{"compound": "VRhGe", "space_group": "P4/nmm", "method": "DFT-r2SCAN", "mean Bader atomic volume of vanadium [Å³]": 10.7, "mean Bader atomic volume of rhodium [Å³]": 17.2, "mean Bader atomic volume of germanium [Å³]": 14.6}
{"compound": "SrPt2Au4", "space_group": "I4/mmm, no. 139", "method": "DFT-r2SCAN", "mean Bader atomic volume of strontium [Å³]": 16.4, "mean Bader atomic volume of platinum [Å³]": 18.7, "mean Bader atomic volume of gold [Å³]": 20.0}
{"compound": "TaNbPtAu", "space_group": "P4mm, no. 99", "method": "DFT-r2SCAN", "mean Bader atomic volume of tantalum [Å³]": 14.9, "mean Bader atomic volume of niobium [Å³]": 15.0, "mean Bader atomic volume of platinum [Å³]": 19.4, "mean Bader atomic volume of gold [Å³]": 19.3}
{"compound": "Ba3CaTiWO9", "space_group": "P63mc, no. 186", "method": "DFT-r2SCAN", "mean Bader atomic volume of barium [Å³]": 23.5, "mean Bader atomic volume of calcium [Å³]": 10.8, "mean Bader atomic volume of titanium [Å³]": 7.0, "mean Bader atomic volume of tungsten [Å³]": 8.4, "mean Bader atomic volume of oxygen [Å³]": 14.2}
{"compound": "Zr4O", "space_group": "R-3, no. 148", "method": "DFT-r2SCAN", "mean Bader atomic volume of zirconium [Å³]": 21.3, "mean Bader atomic volume of oxygen [Å³]": 10.3}
{"compound": "Y3Zr4", "space_group": "P63/m, no. 176", "method": "DFT-r2SCAN", "mean Bader atomic volume of yttrium [Å³]": 20.5, "mean Bader atomic volume of zirconium [Å³]": 31.9}
{"compound": "BaPdO(AsO4)", "space_group": "C2/c", "method": "DFT-r2SCAN", "mean Bader atomic volume of barium [Å³]": 24.1, "mean Bader atomic volume of palladium [Å³]": 15.4, "mean Bader atomic volume of arsenic [Å³]": 8.0, "mean Bader atomic volume of oxygen [Å³]": 15.2}
{"compound": "K2PdF6", "space_group": "P-3m1", "method": "DFT-r2SCAN", "mean Bader atomic volume of potassium [Å³]": 18.2, "mean Bader atomic volume of palladium [Å³]": 10.3, "mean Bader atomic volume of fluorine [Å³]": 13.9}